Calculated properties

At the WC level, PtPdNi2 (space group P4mm) shows a magnetic moment of 0.49 μB/atom.
According to PBE, Mg2STe (space group P3m1) (+2.4% biaxial strain in the (11-20) plane, other dimensions held) has a frequency of the lowest Γ-point optical mode (negative values denote imaginary frequencies) of 65.96 cm^-1.
According to PBE, Rb2Cs2PBr (space group R-3m) has an atomic volume of 51.4 Å^3/atom.
According to PBE, an isolated sheet of WTiTe4 has a heat of formation of -0.28 eV/atom.
At the r²SCAN level, TaAsCl (space group P-6m2) (remark: doubtful: it includes the strain energy of another functional's geometry) shows a heat of formation of -0.50 eV/atom.
According to RPBE, CuAu-type NiPt (spins alternating (001) planes) (remark: doubtful: the cell isn't fully relaxed) has a magnetic moment of 0.00 μB/atom. Experiment gives NiPt (disordered, Fm-3m) a saturation moment per atom of 0.25 μB (disordered, vibrating sample magnetometer).
At the Tersoff (force field) level, Si2C3 (space group I-4m2) shows an atomic volume of 9.4 Å^3/atom.
According to PBE+U, AuVO4 (space group C2/c) has a heat of formation of -1.55 eV/atom.
At the MACE-MPA-0+D3(BJ) (machine-learned potential) level, w-AlN (+2.4% shear strain between [0001] and [1-100]) shows an E_strained − E_unstrained of 1.989 meV/atom and a shear component of the stress tensor of 2.542 GPa.
At the MACE-MPA-0 (machine-learned potential) level, Zn3InGaO6 (space group R3m) shows an atomic volume of 12.3 Å^3/atom.
At the PET-OMAD-S (machine-learned potential) level, Si3C2Ge (space group I-4m2) (-1.6% uniaxial strain along [110]) shows an atomic volume of 13.1 Å^3/atom.
At the PBE level, MnCu3 (space group P4/mmm) (remark: not the ground state) shows a magnetic moment of 0.92 μB/atom.